α-quartz silicon(IV) oxide(0001), t$_{film}$ = 11.0 Å by r²SCAN+D4 -> electron affinity χ 4.5 eV; vs measured: SiO2 (amorphous): electron affinity 0.9 eV (298 K)
SSeZn$_2$(11-20) (space group P3m1), t$_{film}$ = 5.8 Å by HSE06@PBE -> electron affinity χ 3.2 eV
YCrO3 (space group Pnma), (001) surface, 10.4 Å film by DFT (PBEsol) (remark: not the ground state) -> electron affinity χ 3.4 eV
Al$_3$As$_2$P(11-20) (space group P3m1), t$_{film}$ = 6.0 Å by PBE+D3(BJ) -> electron affinity χ 5.1 eV